PtPdOCl2 [C2/c, monoclinic] / DFT-r2SCAN / formation energy per atom -0.53 eV/atom
MoGeSi [P4/nmm] / r²SCAN+SOC / calculated electronic band gap 0.00 eV
Pt2Mg5Ba [Immm, orthorhombic], (010)-oriented surface, 8.2 Å film / HSE12s / vacuum work function 3.19 eV
WTa4C5 [C2/m, monoclinic], (100)-oriented surface, 18.0 Å film / DFT-r2SCAN / ⟨dNN⟩ 2.140 Å / film thickness t from the outermost nuclear positions 16.90 Å / shortest interatomic distance 2.012 Å